{"formula": "ordered CdTe₀.₂₅S₁.₇₅(101̄1) surface", "sg": "R3, No. 146", "xc": "r²SCAN+rVV10", "surface energy σ [J/m2]": 0.4}
{"formula": "HfZnGa₅P₇(111) surface", "sg": "C222, No. 21", "xc": "r2SCAN", "surface energy σ [J/m2]": 1.0}
{"formula": "Zr₆NiSb₂(202̄1) surface", "sg": "P6̄2m, No. 189", "case": "NM calculation", "xc": "r2SCAN", "surface energy σ [J/m2]": 1.7}
{"formula": "Sr3SbI3", "sg": "I4132", "case": "(110) surface", "xc": "r2SCAN", "surface energy σ [J/m2]": 0.3}